Calculated properties

* GeSe (space group No. 11), on the lattice of SnSe: r²SCAN+rVV10 highest zone-centre vibration of the computed cell 201.2 cm⁻¹
* NaSr2AcTeSe3 (space group No. 6): HSE06 hybrid DFT highest zone-centre vibration of the computed cell 167.3 cm⁻¹, energy of mixing from NaSr2AcTe4 and NaSr2AcSe4 in the P2/m structure 3.713 meV/atom
* MoO3 (space group No. 130): MACE-MPA-0 (machine-learned potential) highest zone-centre vibration of the computed cell 1015 cm⁻¹
* MoOBr2Cl2 (space group No. 1): SevenNet-0+D3(BJ) (machine-learned potential) (remark: doubtful) highest zone-centre vibration of the computed cell 771.7 cm⁻¹, energy of mixing from MoOCl4 and MoOBr4 in the I4 structure -2.937 meV/atom